substitutional ruthenium on an titanium site in a-TiN (site-averaged) was studied in PBEsol on r2SCAN geometries (remark: not checked against measurements; a learned potential made the glass; the electronic state varies in some hops; only 2 sites gave a value; sites were chosen for an easy hop of the host's atom), where its Q − Q_self for the vacancy hop, with Ti as the self-diffusing atom (barrier difference less binding) equals 0.34 eV.